Calculated properties

Pb2ZrSnO6 (P4/mmm)
functional: LDA
hole mass (harmonic mean over directions): 1.624 m_e

GaB3N2P2 (P-6m2)
functional: r²SCAN+rVV10
remark: doubtful: the gap is so narrow that the bands may be inverted
hole mass (harmonic mean over directions): 0.200 m_e

Ag2PdBr4 (P4/mmm)
functional: AM05
remark: doubtful: the gap is so narrow that the bands may be inverted
hole mass (harmonic mean over directions): 0.842 m_e

tetragonal germanium oxide, +1% biaxial strain in the (001) plane
functional: PBE
hole mass (harmonic mean over directions): 1.329 m_e

Zn5S2Te3 (R3m), -0.75% uniaxial strain along [1-100]
functional: PBEsol
remark: doubtful: the gap is so narrow that the bands may be inverted
hole mass (harmonic mean over directions): 0.191 m_e

B2NP (P-6m2), at 1.5 GPa
functional: rev-vdW-DF2
hole mass (harmonic mean over directions): 0.110 m_e

ordered Sn0.25Ge0.75Se (Pm), +1.5% biaxial strain in the (001) plane
functional: rev-vdW-DF2
hole mass (harmonic mean over directions): 0.530 m_e
energy relative to the unstrained cell: 2.706 meV/atom
mean in-plane stress, positive in tension: 1.194 GPa

HfSn2GeO8 (Pmmm)
functional: LDA
hole mass (harmonic mean over directions): 1.736 m_e

SnSiO4 (C2), +2% uniaxial strain along [001]
functional: MS2
remark: doubtful
hole mass (harmonic mean over directions): 6.625 m_e

PbGeP2 (P3m1)
functional: RPBE+D3
remark: doubtful: the gap is so narrow that the bands may be inverted
hole mass (harmonic mean over directions): 0.447 m_e

Na2ZnHfO4 (C2/m)
functional: LDA
remark: doubtful
hole mass (harmonic mean over directions): 1.262 m_e

GeSn2N4 (Pm)
functional: PBE
remark: doubtful
hole mass (harmonic mean over directions): 2.166 m_e